DFT results

* a shorted capacitor of polar (Pca21) HfO2 (001) between Ti-ended TiN(111) electrodes, 8 cation planes thick, rock-salt TiN strained to fit the film, abrupt single-domain model, polarization counted from cubic fluorite, with 1 O removed for each outermost cation at its top interface: LDA on r2SCAN+rVV10 geometries (remark: not checked against measurements; an energy is sensitive to spin) energy asymmetry between the polar states, E(Pup) − E(P_down) -0.18 J/m²
* otherwise H-covered Si(110), reaction SnH3* + H* → SnH2* + H2(g) (elimination from an adsorbed fragment; the group's H leaves with the other site's H) at two bonded surface atoms (Ge-SnH3 and Ge-H), 1.25 nm² cell: rev-vdW-DF2//r2SCAN+rVV10 (remark: not checked against measurements) reaction energy to the infinitely separated products, at the most favorable site found 1.06 eV
* rhombohedral lanthanum aluminium oxide (R-3c, No. 167), interstitial nickel (Ni_i): DD-RSH-CAM r_min(Ni–O), charge state q = +4 1.83 Å, r_min(Ni–O), charge state q = +2 1.83 Å, r_min(Ni–O), charge state q = +1 1.96 Å
* Ge(100)-(2×1) slab with one H per dimer atom, after 4.7 HCl molecules per nm² are adsorbed, 1.28 nm² cell: HSE06//r2SCAN+rVV10 (remark: a rebuilt layer, which a real surface needn't reach; r2SCAN+rVV10 missed its lab check on level shifts) VBM of the upper half of the slab vs. vacuum -6.19 eV, LUMO energy of the top half of the slab with respect to the vacuum level -4.23 eV